DFT results

rhombohedral Sr$_{2}$Mg$_{3}$Se$_{5}$ (R$\bar{3}$m), carriers: holes, level: amset, length: 16, thickness: 5, oxide: 1, gates: 2, supply: 0.7, off: -8 by r2SCAN → SS of the p-type device 71 mV per decade, p-channel DIBL coefficient 59 mV/V, longitudinal hole mobility μ$_{p}$ in the channel 35.4 cm² V⁻¹ s⁻¹, hole–polar-phonon scattering rate in the channel 141.2 per ps